First-principles data

* MgCN2 in R-3m, interstitial Cu, in the growth that favours it most: r2SCAN with HSE06 band edges formation energy with Fermi level in mid gap 3.93 eV
* CuYOSe in P4/nmm, No. 129, Se-site vacancy (V$_{\mathrm{Se}}$): r2SCAN with HSE06 band edges unpaired electrons (charge +2) 0.00, unpaired electrons (charge 0) 0.00, unpaired electrons (charge -1) 1, unpaired electrons (charge -2) 0.00
* SnZn$_2$SiP$_4$ in I$\bar{4}$, No. 82, C dopant on a P site (C$_{\mathrm{P}}$): HSE06 transition level above valence band (0/-1) 0.04 eV, transition level below conduction band (0/-1) 1.91 eV
* VScP (001) in P4/nmm, No. 129, terminated by Sc over P: r²SCAN outer atoms move out from slab middle (Sc) -0.09 Å
* Ti3Te in I-4, (101) surface, ending in Te over Te and Ti: r²SCAN work function 3.9 eV
* Cu$_2$SrO$_2$ in I4$_1$/amd, No. 141, O-site vacancy (V$_{\mathrm{O}}$): r2SCAN with HSE06 band edges (remark: further charges may be stable) transition level above valence band (+2/+1) 0.55 eV, transition level below conduction band (+2/+1) 2.64 eV, transition level above valence band (+1/0) 0.96 eV, transition level below conduction band (+1/0) 2.23 eV, transition level above valence band (0/-2) 3.14 eV, transition level below conduction band (0/-2) 0.05 eV
* GaSr$_6$N$_5$ (0001) in P6$_3$/mcm, No. 193, terminated by a half-occupied layer of Sr over 2 N and, on the other side, terminated by a half-occupied layer of Sr over GaN$_3$: r²SCAN (remark: The ionisation energy lies outside the usual range, so it may be wrong) mean surface energy 1.06 J/m², mean tensile surface stress averaged over directions 1.0 N/m
* K2GeSe3 in P-1, As on Se's site, site 2i at 0.28 0.96 0.47: r2SCAN+rVV10 with HSE06 band edges emission width at 300 K (hole capture at charge -1) 0.36 eV
* Mg4Te3Se in P-4m2, (001) surface, ending in half a plane of Mg over Se, from the bulk band edges: HSE06 ionization potential 7.6 eV
* C$_6$H$_8$CdI$_2$N$_4$ (201) in C2/c, No. 15, terminated by H over H (out of NH), C, C, a half-occupied layer of I, C, N (out of NH), H and N, from the bulk band edges: r2SCAN+rVV10 ionization potential 5.6 eV
* AlSr$_3$As$_3$ (001) in Cmce, No. 64, terminated by Sr over 2 Sr, from the bulk band edges: r2SCAN+rVV10 ionization potential 3.5 eV
* SiO$_2$ (silica) in C2/c, No. 15, (11$\bar{2}$)-oriented surface, terminated by O over O: r²SCAN filled surface states above valence top 3.47 eV, empty surface states below conduction bottom 2.50 eV, tensile surface stress averaged over directions 2.1 N/m
* thortveitite-type scandium disilicate, Mg dopant on a Sc site (Mg$_{\mathrm{Sc}}$): r2SCAN with HSE06 band edges (remark: further charges may be stable) zero phonon line (electron capture at charge 0) 4.84 eV, relaxation energy (electron capture at charge 0) 1.36 eV, mean phonon energy (electron capture at charge 0) 76 meV, lower bound on the Huang Rhys factor (electron capture at charge 0) 18.0, classical barrier to nonradiative capture (electron capture at charge 0) 2.22 eV, emission peak if radiative (electron capture at charge 0) 3.48 eV
* half-Heusler BiCoZr, Te dopant on a Bi site (Te$_{\mathrm{Bi}}$): r2SCAN with HSE06 band edges (remark: further charges may be stable) transition level above valence band (+1/0) 1.29 eV, transition level below conduction band (+1/0) 0.03 eV
* NiPd5 in P4/mmm, (103) surface, ending in NiPd5 over NiPd5: r²SCAN tensile surface stress averaged over directions 2.1 N/m
* L12 Pt$_3$Fe in Pm$\bar{3}$m, No. 221, isolated Y solute atom: r²SCAN (remark: it replaces Fe) heat of solution at saturation 0.69 eV, change of volume 10.6 Å³ per solute atom
* HfO2 in Pca21, interstitial Ag: r2SCAN with HSE06 band edges (remark: further charges may be stable) zero phonon line (hole capture at charge -1) 4.11 eV, relaxation energy (hole capture at charge -1) 0.98 eV, mean phonon energy (hole capture at charge -1) 58 meV, lower bound on the Huang Rhys factor (hole capture at charge -1) 17.1, classical barrier to nonradiative capture (hole capture at charge -1) 2.48 eV, emission peak if radiative (hole capture at charge -1) 3.12 eV
* C$_3$H$_8$Cl$_5$N$_2$NaO$_2$Os (101) in P$\bar{1}$, No. 2, terminated by H over O: r2SCAN+rVV10 outer atoms move out from slab middle (H) -0.67 Å
* scheelite-type ZnSrF$_4$, Li dopant on a Sr site (Li$_{\mathrm{Sr}}$): r2SCAN with HSE06 band edges zero phonon line (electron capture at charge 0) 6.64 eV, relaxation energy (electron capture at charge 0) 3.70 eV, mean phonon energy (electron capture at charge 0) 40 meV, lower bound on the Huang Rhys factor (electron capture at charge 0) 91.9, classical barrier to nonradiative capture (electron capture at charge 0) 0.59 eV, emission peak if radiative (electron capture at charge 0) 2.94 eV
* Ti4GeC3 in P63/mmc, (10-11) surface, ending in Ti over C (out of TiC), Ge, Ti, Ti, Ti, C, C, TiC, Ti, Ge, C and Ti: r²SCAN work function 3.5 eV
* Zn$_3$CdSe$_4$ in Amm2, No. 38, Zn on the Cd site (Zn$_{\mathrm{Cd}}$), growth conditions giving the lowest defect formation energy: r2SCAN+rVV10 with HSE06 band edges (remark: Its formation energy is below zero at every Fermi level, so either the crystal takes up this defect in bulk, or a competing phase that would limit it isn't listed) formation energy with Fermi level in mid gap -0.19 eV
* ZnO$_2$ (zinc peroxide) in Pa$\bar{3}$, No. 205, F dopant on an O site (F$_{\mathrm{O}}$): DD-RSH-CAM (remark: further charges may be stable) transition level above valence band (0/-1) 2.58 eV, transition level below conduction band (0/-1) 3.82 eV
* Li$_2$CN$_2$ (lithium cyanamide) in I4/mmm, No. 139, Ca dopant on a Li site (Ca$_{\mathrm{Li}}$), growth conditions giving the lowest defect formation energy: r2SCAN with HSE06 band edges formation energy with Fermi level in mid gap 1.15 eV
* Ni$_3$Hf$_2$Si$_4$ (101) in Cmce, No. 64, terminated by Hf over Si: r²SCAN surface energy 1.8 J/m²